First-principles data

Compound  Space group  Theory  Root-mean-square Fermi velocity [10⁵ m/s]  Plasma frequency along a [eV]  Plasma frequency along b [eV]  Plasma frequency along c [eV]
LiNi5Ge3  P63/mcm  DFT-r2SCAN  4.10  4.68  4.68  3.87
FeCo2  I4/mmm  DFT-r2SCAN  5.98  7.25  7.25  6.97
NdU2Ni9  R-3m  DFT-r2SCAN  1.39  1.55  1.55  1.84
beta-CoGa  -  DFT-r2SCAN  5.49  4.61  4.61  4.61
SrCu3Sb2  C2/m  DFT-r2SCAN  5.78  2.33  3.91  3.36
ZrIrSn  P-62m  DFT-r2SCAN  6.41  0.81  0.81  4.75
Gd2MgIr2  Immm  DFT-r2SCAN  4.38  3.87  3.53  2.84
Heusler LiNi2Ge  Fm-3m  DFT-r2SCAN  5.53  6.52  6.52  6.52